Calculated properties

Formula; Space group; System; Functional; Remark; Surface energy per unit area [J/m2]; expt.
IrNb(100) surface; No. 51; d_slab = 6.8 Å; HSE; doubtful: it includes the strain energy of another functional's geometry; 2.63; -
zinc monoselenide(010) surface; No. 59; d_slab = 18.4 Å; r²SCAN; -; 0.23; ZnSe (F-43m): surface energy = 0.6 J/m² ((110) face, fracture energy, fracture experiments)
Sn6CuAu5(10-10) surface; No. 162; d_slab = 6.4 Å; r²SCAN+SOC; doubtful: it includes the strain energy of another functional's geometry; 0.74; -
Nb4Ta(001) surface; No. 87; d_slab = 4.9 Å; r²SCAN; -; 2.41; -
yttrium orthoniobate(010) surface; No. 13; d_slab = 5.4 Å; HSE; -; 1.33; -
Hf2CSb(11-20) surface; No. 166; d_slab = 10.1 Å; HSE; doubtful: it includes the strain energy of another functional's geometry; 1.79; -
BaSrBiF2; I4mm; (100) surface, 8.2 Å film; r²SCAN; doubtful: it includes the strain energy of another functional's geometry; 0.67; -
AlB2-type zirconium boride(10-11) surface; -; d_slab = 6.5 Å; SevenNet-0 (machine-learned potential); -; 2.34; -
Ti5Se4(001) surface; No. 87; d_slab = 6.9 Å; GGA-PBEsol; -; 1.52; -
WTa4C5(100) surface; No. 12; d_slab = 18.0 Å; r²SCAN; -; 3.23; -
SnIr2SrSb(100) surface; No. 129; d_slab = 4.4 Å; HSE; doubtful: it includes the strain energy of another functional's geometry; 0.90; -
PdCoV2(110) surface; No. 123; d_slab = 5.5 Å; SevenNet-l3i5 (machine-learned potential); -; 2.35; -